DFT results

crystal; symmetry; system; theory; result
Al₃In₃P₅N; P3m1, No. 156; -; DFT (r2SCAN); cell volume per atom 21.2 Å^3/atom
ordered Ta₀.₅Nb₀.₅Bi; Pmm2, No. 25; ε_biax = +2% in the (010) plane; HISS; calculated energy band gap 0.00 eV
Ni₂Nb; P6/mmm, No. 191; at the lattice parameters of MoNi₂; hybrid DFT (HSE06); "density of electronic states g(E) within roughly 0.2 eV on either side of the Fermi level 0.677 states/eV per atom; maximum site-projected spin moment 0.009 μB"
Sn₂ZnMgAs₄; I-4, No. 82; -; LC-ωPBE; calculated energy band gap 5.48 eV